Simulation summary

Tl at the fcc Au Σ7 (321)[-111] symmetric tilt GB, 1 solute atom per 0.95 nm² | RPBE (remark: only its sign in r2SCAN was checked against measurements) | Rice-Wang change in the work of separation per solute atom (negative if embrittling) (solute at its most stable site on either fracture surface): -0.91 eV
adsorbed BF3 on an isolated S-deficient MoS2 monolayer, one out of every 16 upper-face S atoms being absent, non-dissociative adsorption, θ = 0.72 nm⁻² | ωB97M-V//r²SCAN+rVV10 (remark: not checked against measurements) | adsorption energy (negative if bound): -0.26 eV
H2O2 adsorbed on bare Si(100), with buckled dimers (p(2×2)), coverage 0.85 per nm², intact | HSE06-D3//r²SCAN+rVV10 (remark: the same calculation in r2SCAN+rVV10 missed its lab check; at best metastable, as a reacted form is lower in r2SCAN+rVV10) | adsorption energy (negative if bound): -0.95 eV
rock-salt SrO, stress-free, space group Fm-3m, pseudocubic axes a ≤ b ≤ c | r²SCAN+rVV10 (remark: this method missed its lab check) | soft-mode frequency along a: 221 cm-1 | soft-mode frequency along b: 221 cm-1 | soft-mode frequency along c: 221 cm-1 | soft-mode share of the ionic permittivity along a: 1 | soft-mode share of the ionic permittivity along b: 1 | soft-mode share of the ionic permittivity along c: 1
4H-SiC [P6_3mc], substitutional Er on the C site, 4H phase, Er displaced from the quasi-cubic C site into an interstitial-vacancy-like geometry, +3 charge state, 1×10²⁰ defects per cm³, without phonon-electron scattering, isotropic average | PBEsol (partly with r²SCAN force constants) + T-matrix and Boltzmann transport (remark: the same calculation in r2SCAN missed its lab check on dopants that give free carriers; the defect's scattering is probably a little low; from a small supercell, whose images affect the defect strongly; sensitive to a small gap between the defect's levels) | lattice thermal conductivity at 300 K (with only the defect's force-constant change): 145 W/(m K)
Ru(0001) (clean surface), trimethylaluminium adsorbed on a full inhibitor layer of bis(dimethylamino)dimethylsilane (bound by SiMe2(NMe2)2 → SiC6H17N2* + ½ H2; 1.9 per nm²), less one molecule per cell,, A = 1.57 nm² per cell | transition-state theory on rev-vdW-DF2//r²SCAN+rVV10 (remark: not checked against measurements; with estimated vibrations) | Arrhenius activation energy of molecular desorption (250 °C): 1.66 eV | log10 of the rate constant of molecular desorption in s⁻¹ (150 °C): -1.3 | log10 of the rate constant of molecular desorption in s⁻¹ (250 °C): 2.5 | log10 of the rate constant of molecular desorption in s⁻¹ (350 °C): 5.1
bare 2×1-reconstructed diamond(100), dimers symmetric, following hydrogen adsorption to 2.0 × 10¹⁴ cm⁻², removal of one surface atom as CH(g), surface area of 1.01 nm² per cell | r²SCAN+rVV10 (remark: not checked against measurements; an upper bound; its electronic state is in doubt; r2SCAN+rVV10's magnetism here may be an artefact) | removal energy (at the easiest site found, with any ligands taken from the surface): 10.11 eV
amorphous SiO2 film surface with an areal OH density of 4.1/nm², reaction O-H* + Mo(NtBu)2(NMe2)2 → O-Mo(NtBu)2(NMe2)* + HNMe2 (Mo(NtBu)2(NMe2)2 = bis(tert-butylimido)bis(dimethylamido)molybdenum) at a full inhibitor layer of acetic acid (bound by AcOH + OH* → C2H3O2* + H2O; 3.4 per nm²), less one molecule per cell,, A = 1.45 nm² per cell | optB88-vdW//r²SCAN+rVV10 (remark: not checked against measurements; one patch of a glass that a learned potential made; the separated products may be too high; the slab has a lower form) | reaction energy (from the separated reactants to the separated products): -1.17 eV
InGaZnO4 in the amorphous phase, O atom (bonded to 2 In and 2 Ga; 3.44 Å from the defect) at interstitial H (charge -1; as a hydroxyl; nearest metals Zn at 2.2 Å, Zn at 2.3 Å, Ga at 2.4 Å, In at 2.7 Å and In at 3.0 Å) | r²SCAN (remark: not checked against measurements; a learned potential made the glass; it may ionize in a larger cell; metals trap two of the electrons, and in HSE06 such forms are almost never as stable as charge +1; includes a lasting rearrangement of the glass; without the cell's charged background, about 0.2 eV higher per unit of positive charge; with the core hole its sign may differ) | initial-state O 1s binding-energy shift (relative to its element's mean in the defect-free film): 0.17 eV | initial-state O 1s binding-energy shift (relative to the same atom without the defect): 0.27 eV
gas-phase reaction Ga(iPrCp)3 → Ga(iPrCp)2 + iPrCp | a collision-limit estimate on ωB97M-V//PBE0-D3(BJ) (remark: not checked against measurements; a species has a lower, rearranged form) | log10 of an upper bound on the high-pressure rate constant in s⁻¹ (200 °C): -6.0 | log10 of an upper bound on the high-pressure rate constant in s⁻¹ (300 °C): -1.0 | log10 of an upper bound on the high-pressure rate constant in s⁻¹ (400 °C): 2.5
w-ZnO:Be with Be at 25% of cation sites, (0001) film, +1% biaxial strain, one Zn36Be12O48 SQS, single-domain | r²SCAN+rVV10 (remark: not checked against measurements) | piezoelectric constant e33: 1.33 C/m² | piezoelectric constant e31: -0.51 C/m² | piezoelectric constant e15: -0.39 C/m² | piezoelectric constant e31,f of a clamped film: -1.15 C/m²
the aqueous equilibrium [WO4]²⁻ + C4H6O6 ⇌ [WO2(C4H3O6)(OH)(H2O)]²⁻, ligand, in any protonation state: L-tartrate | ωB97M-V/SMD//B3LYP-D4 with 12 explicit outer waters plus a DLPNO-CCSD(T) correction found without them (remark: not checked against measurements, and ωB97M-V/SMD's mean absolute error on binding constants is 1.8 log units) | log10 of the equilibrium constant at 25 °C: 7.8
amorphous In-Ga-Zn-O (In:Ga:Zn = 2:1:1), Ga atom (bonded to 4 O; 2.56 Å from the defect) at interstitial H (charge +1; as a hydroxyl; nearest metals In at 2.4 Å, In at 2.5 Å, Ga at 2.6 Å, In at 2.8 Å and In at 3.0 Å) | LAK on r²SCAN geometries (remark: such values missed their lab check; a learned potential made the glass) | quadrupole coupling C_Q of ⁷¹Ga: -17.2 MHz
InAs (F-43m) with Mg on 6.25% of the In sites (1.1×10²¹ cm⁻³), periodic array of neutral dopants, at the undoped r2SCAN+rVV10 lattice, no spin-orbit coupling | r²SCAN (remark: not checked against measurements) | shift of the valence band edge on doping (aligned at the host's cores): 0.042 eV | spectral weight kept by the valence band edge: 99 % | share of the valence band edge on Mg: 0.4 % | shift of the conduction band edge on doping (aligned at the host's cores): 0.203 eV | spectral weight kept by the conduction band edge: 96 % | share of the conduction band edge on Mg: 1.0 %
organosilicate glass (SiCOH) with two methyl groups to three Si (modelled as Si27C18O45H54), one NH3 molecule, at one cell's lowest site, centred 2.29 Å from the nearest atom of the undisturbed glass, closest contact N to Si 2.03 Å | r²SCAN on r²SCAN+rVV10 geometries (remark: not checked against measurements; the glass is a bond-switching model) | solution energy (from the free gas, negative if bound): -0.29 eV
clean Si(001)-(2×1) under +1.5% biaxial strain, reaction P (adatom) + Si (top layer) → P (top layer) + Si (adatom) (incorporation of an adatom), A = 2.44 nm² per surface cell | r²SCAN+rVV10 | mean length of the P atom's bonds to the host (as an adatom): 2.28 Å | mean length of the P atom's bonds to the host (in the top layer): 2.31 Å